{"compound": "palladium phosphide sulfide (PdPS)", "space_group": "#15", "method": "r²SCAN+rVV10", "E_f [eV per atom]": -0.51}